{"formula": "densified amorphous SiO2", "case": "one H2O molecule, at one cell's bottleneck, in a ring of 10 Si and 10 O atoms, centred 2.01 Å from the nearest atom of the undisturbed glass, closest contact H to O 1.87 Å", "xc": "r2SCAN+rVV10", "remark": "not checked against measurements; the glass is a bond-switching model; a lower path may be missing", "activation energy for permeation, from the gas phase to the top of the easiest path through the glass [eV]": 0.55, "diffusion activation energy E_D (maximum along the most favourable pathway through the glass, measured from the most stable site) [eV]": 1.15, "zero-point energy correction to the permeation barrier [eV]": 0.13}